Computed values

With r²SCAN, we obtain for rhombohedral Ba2RuCuGa6 (R-3m) a lightness in the CIE L*a*b* color space of 79, a CIELAB a* of -2, a b* value of 2 and a C* of 2.
With r²SCAN, we obtain for monoclinic Y5TiN6 (C2/m) a number of 4d electrons per yttrium atom in filled states of 1.5, a normalized first moment of the occupied Y 4d projected density of states about E_F of -3.54 eV, a number of 3d electrons per titanium atom in filled states of 2.2, a normalized first moment of the occupied Ti 3d projected density of states about E_F of -3.52 eV, a number of 2p electrons per nitrogen atom in filled states of 4.2 and a normalized first moment of the occupied N 2p projected density of states about E_F of -3.47 eV.
With r²SCAN, we obtain for orthorhombic BaMgAl2Si (Imm2) a reflectance at 450 nm of 57 %, a reflectance at 550 nm of 50 %, a reflectance at 633 nm of 51 % and a reflectance at 650 nm of 51 %.
With r²SCAN+rVV10, we obtain for monoclinic RbBeSnCl5 (C2/c) a Be quadrupolar coupling constant C_Q (absolute value) of 0.048 MHz, a highest zero-field quadrupole resonance frequency of the Be nuclei of 0.025 MHz, a principal EFG component V_zz at the Sn site of -11.5 ×10²¹ V/m² and an electric field gradient asymmetry η at the tin nucleus of 0.30.
Calculations on tetragonal CrNi12Ge3 (P4/mmm) with r²SCAN yield a shear modulus of 93.4 GPa, a Young's modulus (Y) of 244 GPa, a transverse contraction ratio of 0.31, a ρ_calc of 9.20 g/cc, a B of 211 GPa and a universal anisotropy index A^U of 0.59.
With HSE06, we obtain for monoclinic Sr3EuN2Cl2 (Cm) a calculated E_g^dir of 1.44 eV.
With r²SCAN+U, we obtain for orthorhombic ScMoO4 (Pbcn) an average spin moment per Mo atom including induced moments of 1 Bohr magnetons.
With r²SCAN+U shifted to the HSE06 gap, we obtain for tetragonal FeHfTaO6 (P42nm) an ordinary refractive index at 589 nm of 2.20 and a refractive index for 589 nm light polarised parallel to the c-axis of 2.31.
Calculations on orthorhombic SrAu4Ga (Cmcm) with r²SCAN yield a ρλ figure of merit along the worst transport axis of 25.1 ×10⁻¹⁶ Ω m².
With HSE06, we obtain for CaAs2S4 (P1) a calculated E_gap of 1.95 eV.
Calculations on orthorhombic Nb13W3 (Amm2) with r²SCAN yield a number of 4d electrons per niobium atom in filled states of 4.2, a normalized first moment of the occupied Nb 4d projected density of states about E_F of -1.74 eV, a number of 5d electrons per tungsten atom in filled states of 4.9 and a normalized first moment of the occupied W 5d projected density of states about E_F of -2.03 eV.
With r²SCAN, we obtain for MgCu8Sn3 (P3m1) a principal EFG component V_zz at the Mg site of -0.35 ×10²¹ V/m², an electric field gradient asymmetry η at the magnesium nucleus of 0.00, a Mg quadrupolar coupling constant C_Q (absolute value) of 1.71 MHz and a highest zero-field quadrupole resonance frequency of the Mg nuclei of 0.512 MHz.
With r²SCAN+rVV10, we obtain for tetragonal Ag2AuSnTe4 (I-42m) a number of 4d electrons per silver atom in filled states of 9.8, a normalized first moment of the occupied Ag 4d projected density of states about E_F of -4.17 eV, a number of 5d electrons per gold atom in filled states of 9.7, a normalized first moment of the occupied Au 5d projected density of states about E_F of -3.97 eV, a number of 5s electrons per tin atom in filled states of 1.4 and a normalized first moment of the occupied Sn 5s projected density of states about E_F of -7.97 eV.
With r²SCAN, we obtain for cubic MoFe2 (Fd-3m) a reflectance at 450 nm of 62 %, a reflectance at 550 nm of 64 %, a reflectance at 633 nm of 61 % and a reflectance at 650 nm of 60 %.
Calculations on tetragonal BaEuCl2F2 (P4mm) with r²SCAN shifted to the HSE06 gap yield a static refractive index n(0) of 1.70, an optical dielectric constant of 2.89, a n at 589 nm of 1.72, a Δn (long-wavelength limit) of 0.014, a birefringence value (Δn) at λ = 589 nm of 0.016 and a ν_d of 40.
Calculations on rhombohedral Li4Cu3MnO8 (R-3m) with r²SCAN+U yield a PDOS(E_F) of copper 3d orbitals per eV per atom of Cu of 0.66, a PDOS(E_F) of manganese 3d orbitals per eV per atom of Mn of 0.007 and a PDOS(E_F) of oxygen 2p orbitals per eV per atom of O of 0.26.
With r²SCAN, we obtain for orthorhombic Mg3MnN4 (Pmn21) a ρλ figure of merit along the worst transport axis of 96.1 ×10⁻¹⁶ Ω m² and a current spin polarization of 100 %.
With r²SCAN, we obtain for cubic Ru2GaGe (Fm-3m) an average QTAIM atomic volume of Ru of 15.6 Å^3, an average QTAIM atomic volume of Ga of 10.5 Å^3 and an average QTAIM atomic volume of Ge of 12.2 Å^3.
Calculations on orthorhombic RhAuSn4 (Pbam) with r²SCAN yield a reflectance at 450 nm of 62 %, a reflectance at 550 nm of 63 %, a reflectance at 633 nm of 62 % and a reflectance at 650 nm of 62 %.
With r²SCAN, we obtain for tetragonal ScTiPd4Al2 (P4/mmm) a number of 3p electrons per aluminum atom in filled states of 2.5 and a normalized first moment of the occupied Al 3p projected density of states about E_F of -3.20 eV.
With r²SCAN, we obtain for monoclinic Zr2PtGe (P21/m) an imaginary part of the interband dielectric function at 3 eV of 13 and an imaginary part of the interband dielectric function at 5 eV of 12.
With HSE06, we obtain for monoclinic K2In2RuO6 (C2/m) a calculated E_gap of 1.90 eV.
With r²SCAN+rVV10, we obtain for NaCl-type HgPo a bare conduction-electron plasma energy E_p of 6.91 eV, a lowest plasmon energy of 11.56 eV, a plasmonic quality factor −ε_1/ε_2 at 633 nm of 0.08, a total solar absorptance of an opaque surface of 31 %, a fraction of daylight transmitted by a 10-nm-thick film of 10 % and an avg. Im ε_inter for λ from 800 to 2500 nm of 6.7.
Calculations on orthorhombic K3NbO2S2 (Fmm2) with r²SCAN+rVV10 shifted to the HSE06 gap yield a static refractive index n(0) of 1.87, an optical dielectric constant of 3.48, a n at 589 nm of 1.93, a Δn (long-wavelength limit) of 0.133, a birefringence value (Δn) at λ = 589 nm of 0.174 and a ν_d of 20.